Calculated properties

Within harmonic transition-state theory on r2SCAN+rVV10//rev-vdW-DF2, the TiCl* → Ti* + Cl* step on silicon-terminated C54-TiSi2(111) (remark: the same calculation in rev-vdW-DF2 missed its lab check on barriers) is found to have a log₁₀ of the forward rate constant k_f (s⁻¹) at 200 °C of -1.2, a log₁₀ of the forward rate constant k_f (s⁻¹) at 300 °C of 1.2, a log₁₀ of the forward rate constant k_f (s⁻¹) at 400 °C of 2.8 and a common logarithm of the rate constant of the back reaction in s⁻¹ per site, at 300 °C and unit coverages of 11.2.